Simulation summary

When rhombohedral CIN in #160 is calculated with HSE06 hybrid DFT, the computed band gap is 5.55 eV. We ran HSE06 hybrid DFT on Lu7Sc5O18 in P21/c and found that its computed band gap is 6.43 eV.